Simulation summary

Crystal  Space group  Theory  Remark  Result
cubic Ca3SiN  Pm-3m, cubic  DFT-r2SCAN  -  maximum local magnetic moment 0.33 μ_B; magnetisation μ0M 0.06 T; magnitude of the spin polarisation of the Fermi-level density of states 47 %; energy gain of the FM state over the most stable alternative spin configuration 10 meV per magnetic atom
Cr3TeIBr6  P3m1  r²SCAN+rVV10  -  maximum local magnetic moment 2.95 μ_B; magnetisation μ0M 0.34 T; energy gain of the FM state over the most stable alternative spin configuration 1 meV per magnetic atom
thulium nickelate perovskite  P2_1/c, monoclinic  r²SCAN+U  4f moments left out  maximum local magnetic moment 1.48 μ_B; magnetisation μ0M 0.23 T; energy gain of the FM state over the most stable alternative spin configuration 24 meV per magnetic atom
orthorhombic MnTiCl4  Imma, orthorhombic  r²SCAN+U  -  maximum local magnetic moment 4.50 μ_B; magnetisation μ0M 0.24 T